Computed values

amorphous SiO₂ with 4.1×10¹⁴ OH/cm², reaction O-[C3H9Si]* + Ir(acac)3 → O-Ir(acac)2* + [C3H9Si]acac (Ir(acac)3 = tris(acetylacetonato)iridium) at a full inhibitor layer of (dimethylamino)trimethylsilane (bound by SiMe3(NMe2) + H* → SiC3H9* + C2H7N; 2.8 per nm²), less one molecule per cell,, simulation cell cross-section 1.45 nm² / r²SCAN+rVV10 (remark: not checked against measurements; a higher saddle may lie on the way; one patch of a glass that a learned potential made; the slab has a lower form) / E_TS relative to the separated reactants: 2.37 eV / E_a from the adsorbed state: 3.17 eV
NH₂/NH-terminated amorphous Si₃N₄ (4.3 NH₂/nm², 4.3 NH/nm²), reaction [C5H8O2]H* + RuO4 → [C5H8O2]ORuO2(OH)* at a full inhibitor layer of pivalic acid (bound by tBuCOOH + NH2* → C5H9O2* + NH3; 3.4 per nm²), less one molecule per cell,, simulation cell cross-section 1.16 nm² / HSE06-D3(BJ)//r²SCAN+rVV10 (remark: not checked against measurements; an unconfirmed saddle; its edge-sharing tetrahedra may be unusually reactive; one patch of a glass that a learned potential made; the slab has a lower form) / E_TS relative to the separated reactants: 0.50 eV / E_a from the adsorbed state: 1.18 eV
amorphous HfO₂ with 6.7×10¹⁴ OH/cm², reaction O-[C5H13O2Si]* + HfCp2Me2 → O-Hf(C5H5)2Me* + [C5H13O2Si]Me* (HfCp2Me2 = bis(cyclopentadienyl)dimethylhafnium) at a full inhibitor layer of trimethoxy(propyl)silane (bound by Si(nPr)(OMe)3 + H* → SiC5H13O2* + CH4O; 2.5 per nm²), less one molecule per cell,, simulation cell cross-section 1.19 nm² / rev-vdW-DF2//r²SCAN+rVV10 (remark: not checked against measurements; an unconfirmed saddle; one patch of a glass that a learned potential made) / E_TS relative to the separated reactants: 1.34 eV / E_a from the adsorbed state: 2.25 eV
pristine Ru(0001), reaction [C5H9O2]* + HfCl4 → Cl* + [C5H9O2]HfCl3* at a full inhibitor layer of pivalic acid (bound by tBuCOOH → C5H9O2* + ½ H2; 3.8 per nm²), simulation cell cross-section 1.57 nm² / rev-vdW-DF2//r²SCAN+rVV10 (remark: not checked against measurements; the top may be a constrained point on the way into the layer) / E_TS relative to the separated reactants: 0.67 eV
amorphous Al₂O₃ with 7.2×10¹⁴ OH/cm², reaction O-H* + RuCpEt(CO)2 → O-Ru(C5H5)(CO)2* + C2H6 (RuCpEt(CO)2 = dicarbonyl(cyclopentadienyl)(ethyl)ruthenium), simulation cell cross-section 1.11 nm² / r²SCAN+rVV10 (remark: this method missed its lab check on barriers; one patch of a glass that a learned potential made; the saddle may be that of another motion; the slab has a lower form) / E_TS relative to the separated reactants: 0.80 eV
pristine W(110), reaction Ru(EtCp)2 → C14H17Ru* + H* (by C-H scission; Ru(EtCp)2 = bis(ethylcyclopentadienyl)ruthenium) at a full inhibitor layer of acetic acid (bound by AcOH → C2H3O2* + ½ H2; 7.4 per nm²), simulation cell cross-section 1.48 nm² / optB88-vdW//r²SCAN+rVV10 (remark: not checked against measurements; from a constrained structure, not a true saddle; the inhibitors move aside, over an unknown barrier) / E_TS relative to the separated reactants: 3.17 eV / E_a from the adsorbed state: 3.91 eV / shift of the transition-state energy by the inhibitor, inhibited less uninhibited surface, each at its best site: 6.29 eV